compound	space group	case	functional	remark	result
Y2PdSe	R-3m	(11-20) surface, 3.9 Å film	TM	doubtful: it includes the strain energy of another functional's geometry	surface energy 1.12 J/m²
BaSr2AlO	Pmmm	neutral Sr vacancy, 30-atom cell	DFT (r2SCAN)	-	density of states within about 0.4 eV of the Fermi level 0.688 states/eV per atom
CuGePS(11-20) surface	R3m, #160	7.5 Å thick	HISS	-	computed smallest direct gap 1.845 eV
MnCu$_4$Se$_4$(001) surface	I-42m, #121	16.7 Å thick	BLYP	-	density of states within about 0.2 eV of the Fermi level 0.438 states/eV per atom; spin polarisation near the Fermi level 85.70 %; largest spin moment on one atom 3.522 μB
AgPt$_3$	I4/mmm, #139	Pb substituting for Ag (Pb$_\text{Ag}$), 20% Pb doping	DFT (r2SCAN)	-	lattice constant a 4.001 Å; lattice constant c 7.972 Å; mean distance from the doped site to its 12 nearest neighbours 2.851 Å; change in volume per atom 1.977 %
Ti$_4$C$_3$Ge MAX phase	-	-	r²SCAN+SOC	-	density of states within about 0.4 eV of the Fermi level 0.272 states/eV per atom
InScN$_2$	Pmma, #51	-	LAK	-	electron effective mass 0.42 electron masses
MoTaN$_2$(11-20) surface	P-6m2, #187	5.7 Å thick	DFT (r2SCAN)	-	surface energy 2.53 J/m²
Yb4Rh7Ge6	Im-3m	-	DFT-PBEsol	-	spin polarisation near the Fermi level -22.91 %; largest spin moment on one atom 0.227 μB
La3RhAl3Sn2	P-62m	(10-10) surface, 6.4 Å film	r²SCAN+SOC	-	density of states within about 0.2 eV of the Fermi level 0.741 states/eV per atom
RhV$_2$C(11-20) surface	R3m, #160	5.7 Å thick	DFT-PBEsol	-	work function 4.20 eV
Ba$_4$GeP	P4/mmm, #123	As substituting for P (As$_\text{P}$), 1 of 4 replaced	DFT (LDA)	-	density of states within about 0.4 eV of the Fermi level 0.937 states/eV per atom
SnPb$_4$Se$_4$Te(010) surface	Cm, #8	4.3 Å thick	DFT-PBEsol	-	ionization energy 4.66 eV
LaCoBN	P4/nmm	-	DFT (r2SCAN)	-	computed band gap 0.00 eV
HfNAt	Pmmn	-	rev-vdW-DF2	doubtful: it includes the strain energy of another functional's geometry	formation energy -1.62 eV per atom
InPd$_6$Zr	P4/mmm, #123	Sc substituting for Zr (Sc$_\text{Zr}$), 1 of 4 replaced	DFT-PBEsol	-	substitution energy 0.20 eV